First-principles data

[rev-vdW-DF2] substitutional In at the Si site 0.6 Å below the Co/Si-terminated CoSi(100) surface, In shifts off the site during geometry optimization (remark: this method missed its lab check on pure metals): energy of segregation from the corresponding site 4.4 Å deep to this site (negative if favorable) = -1.45 eV
[PBEsol on rescaled r²SCAN geometries (VASP)] AlSb (aluminum antimonide) [No. 216], Al-site Si at the (111) ISF, defect charge of +1 (remark: not checked against measurements; uncertain by about 0.005 eV from the potential step across the fault): dopant segregation energy at the site closest to the fault plane, taken from the side of the polar fault with the lower dopant energy, negative values meaning segregation is favored = 0.009 eV, dopant segregation energy at the most favorable site near the fault, taken from the side of the polar fault with the lower dopant energy, negative values meaning segregation is favored = 0.001 eV